- AgRh2Mg3Y3 (P-62m, hexagonal): DFT (r2SCAN) volume-normalized absorption cross section of a small nanosphere in water (400–700 nm) 18 μm²/μm³, volume-normalized absorption cross section of a small nanosphere in water (700–1350 nm) 5.1 μm²/μm³
- In3ZnZr2 (Cmmm, orthorhombic): DFT (r2SCAN) volume-normalized absorption cross section of a small nanosphere in water (400–700 nm) 12 μm²/μm³, volume-normalized absorption cross section of a small nanosphere in water (700–1350 nm) 5.5 μm²/μm³
- Ga6Au8Ag (R-3, rhombohedral): DFT (r2SCAN) volume-normalized absorption cross section of a small nanosphere in water (400–700 nm) 14 μm²/μm³, volume-normalized absorption cross section of a small nanosphere in water (700–1350 nm) 2.3 μm²/μm³
- AlZn2Au4La (R-3m, rhombohedral): DFT (r2SCAN) volume-normalized absorption cross section of a small nanosphere in water (400–700 nm) 17 μm²/μm³, volume-normalized absorption cross section of a small nanosphere in water (700–1350 nm) 3.8 μm²/μm³